First-principles data

| Compound | Space group | System | Theory | Result |
|---|---|---|---|---|
| BaAu2ZnIn | No. 119 | Mössbauer signal from 197Au nuclei | DFT (r2SCAN) | Au Mössbauer ΔE_Q 1.56 mm/s; electric field gradient V_zz at Au 13.6 ×10²¹ V/m²; asymmetry parameter of the electric field gradient at Au 0.72 |
| La3IrAg | No. 2 | Mössbauer signal from 193Ir nuclei | DFT (r2SCAN) | Ir Mössbauer ΔE_Q -3.89 mm/s; electric field gradient V_zz at Ir -23.6 ×10²¹ V/m²; asymmetry parameter of the electric field gradient at Ir 0.66 |
| Ag8Au2Ga | C2/m | 197Au Mössbauer spectrum | DFT (r2SCAN) | Au Mössbauer ΔE_Q 0.31 mm/s; electric field gradient V_zz at Au 2.80 ×10²¹ V/m²; asymmetry parameter of the electric field gradient at Au 0.57 |
| Eu3Au | No. 62 | Mössbauer signal from 197Au nuclei | DFT (r2SCAN) | Au Mössbauer ΔE_Q 1.62 mm/s; electric field gradient V_zz at Au 15.3 ×10²¹ V/m²; asymmetry parameter of the electric field gradient at Au 0.04 |
| PdAu2Bi4 | No. 166 | Mössbauer signal from 197Au nuclei | r2SCAN+rVV10 | Au Mössbauer ΔE_Q -0.38 mm/s; electric field gradient V_zz at Au -3.63 ×10²¹ V/m²; asymmetry parameter of the electric field gradient at Au 0.00 |
| LaRhIr2Al4 | No. 166 | Mössbauer signal from 193Ir nuclei | DFT (r2SCAN) | Ir Mössbauer ΔE_Q -0.18 mm/s; electric field gradient V_zz at Ir -1.18 ×10²¹ V/m²; asymmetry parameter of the electric field gradient at Ir 0.00 |
| ScAuAl2 | No. 123 | Mössbauer signal from 197Au nuclei | DFT (r2SCAN) | Au Mössbauer ΔE_Q 0.50 mm/s; electric field gradient V_zz at Au 4.75 ×10²¹ V/m²; asymmetry parameter of the electric field gradient at Au 0.00 |
| Y2IrB10 | No. 55 | Mössbauer signal from 193Ir nuclei | DFT (r2SCAN) | Ir Mössbauer ΔE_Q -1.03 mm/s; electric field gradient V_zz at Ir -6.66 ×10²¹ V/m²; asymmetry parameter of the electric field gradient at Ir 0.17 |